[DFT (PBE)] copper indium telluride(11-20) slab [P3m1], 4.4 Å film: calculated smallest direct gap = 1.152 eV; vs experimental value: bulk CuInTe2 (chalcopyrite, I-42d): band gap 1.01 eV